Computed values

Compound	Symmetry	Case	Functional	Result
Pd3CuZn intermetallic	No. 63	(110) surface, 7.9 Å thick	r²SCAN	surface energy γ 1.7 J/m2
ilmenite-type zinc metasilicate	No. 148	Cd-on-Zn substitution, sublattice concentration 1/8	MACE-MPA-0+D3(BJ) (machine-learned potential)	substitution energy E_sub 1.1 eV
O1 S1 Y1	No. 64	(110) surface, 10.2 Å thick	GGA-PBEsol	IP 4.1 eV
LaNi2Ga intermetallic	-	(10-10) surface slab, thickness t ≈ 11 Å (ordered-cell indices), Ce substitution at the outermost La sites	GGA-PBEsol	average nearest-neighbor distance 2.450 Å; geometric thickness (center to center of the outermost atoms) 9.457 Å; separation between a replacement atom and the closest atom in the rest of the thin film 2.302 Å